First-principles data

MgHf2Rh4Zn (R-3m), (01-18) surface, ending in MgHf2Rh4Zn over MgHf2Rh4Zn; r2SCAN meta-GGA; surface energy per unit area 2.01 J/m²
orthorhombic PbGaO(BO$_{3}$) (No. 62), (100) slab, terminated by O (out of 3 O) over B, 2 O (out of 3 O) and O; r2SCAN meta-GGA; surface energy per unit area 0.88 J/m²
trigonal LaTiSbO$_{6}$(0001) surface (No. 163), terminated by half a layer of La over 3 O; r2SCAN meta-GGA; surface energy per unit area 1.21 J/m²
orthorhombic Bi$_{3}$PtO$_{7}$(010) surface (No. 20), terminated by half a layer of O over 2 Bi, half a layer of O and 4 O; r2SCAN meta-GGA; surface energy per unit area 0.76 J/m²
Rh2O3(III)-type indium(III) oxide(011) surface, terminated by half a layer of O over In (out of In$_{2}$O), InO (out of In$_{2}$O), half a layer of O and In; r2SCAN meta-GGA; surface energy per unit area 1.44 J/m²
La2PdAs2 (P63/mmc), (10-12) surface, ending in La over half a plane of Pd and As; r2SCAN+rVV10; surface energy per unit area 1.25 J/m²
rhombohedral NaYbS$_{2}$(10-14) surface (No. 166), terminated by S over NaYb; r2SCAN meta-GGA; surface energy per unit area 0.50 J/m²
Heusler Co$_{2}$TiAl(110) surface, terminated by Co$_{2}$TiAl over Co$_{2}$TiAl; r2SCAN meta-GGA; surface energy per unit area 2.54 J/m²
A-site-ordered perovskite LaCu$_{3}$Fe$_{4}$O$_{12}$(100) surface, terminated by half a layer of Fe over 2 O; r2SCAN+U; surface energy per unit area 1.94 J/m²
BaZnGe (P63/mmc), (10-12) surface, ending in ZnGe over 2 Ba; r2SCAN meta-GGA; surface energy per unit area 0.70 J/m²
triclinic Cs$_{4}$MnAs$_{2}$S$_{8}$(001) surface (No. 2), terminated by Cs over MnS; r2SCAN+rVV10; surface energy per unit area 0.30 J/m²
monoclinic Sc$_{5}$Se$_{6}$(001) surface (No. 12), terminated by half a layer of Sc over 3 Se; r2SCAN meta-GGA; surface energy per unit area 0.96 J/m²
tetragonal LaRuSi(001) surface (No. 129), terminated by La over Si; r2SCAN meta-GGA; surface energy per unit area 0.42 J/m²
hexagonal NaNbS$_{2}$(10-14) surface (No. 194), terminated by S over S and Na$_{2}$Nb$_{2}$; r2SCAN meta-GGA; surface energy per unit area 1.13 J/m²
orthorhombic CaMg$_{2}$Pt(100) surface (No. 62), terminated by 2 Mg over Pt; r2SCAN meta-GGA; surface energy per unit area 1.03 J/m²
B-type scandia(010) surface, terminated by Sc$_{2}$O$_{3}$ over Sc$_{2}$O$_{3}$; r2SCAN meta-GGA; surface energy per unit area 1.71 J/m²
LaRuSi2 (P21/m), (100) surface, ending in La over Si; r2SCAN meta-GGA; surface energy per unit area 1.37 J/m²
cotunnite-type lead(II) bromide(100) surface, terminated by Br over Br and Pb; r2SCAN+rVV10; surface energy per unit area 0.39 J/m²
monoclinic Sr$_{2}$ZnSbN(001) surface (No. 11), terminated by Sr over Sb; r2SCAN+rVV10; surface energy per unit area 0.70 J/m²
rhombohedral molybdenum(VI) oxide (MoO$_{3}$) (No. 161), (11-20) slab, terminated by half a layer of O over half a layer of O and O; r2SCAN meta-GGA; surface energy per unit area 0.61 J/m²
triclinic Ag$_{3}$AuF$_{12}$(1-10) surface (No. 2), terminated by F over F and F; r2SCAN meta-GGA; surface energy per unit area 0.25 J/m²
K2Ir(NH3)Cl5 (Pnma), (100) surface, ending in H over NH2 (out of NH2Cl), Cl (out of NH2Cl) and IrCl2; r2SCAN meta-GGA; surface energy per unit area 0.15 J/m²
monoclinic MnC2O4·2H2O (C2/c), (001) face, terminated by 2 O over CH2; r2SCAN+U+rVV10; surface energy per unit area 0.32 J/m²
orthorhombic La$_{3}$InTe$_{6}$(110) surface (No. 36), terminated by Te over La, Te, Te, La, Te, In and LaTe; r2SCAN+rVV10; surface energy per unit area 0.51 J/m²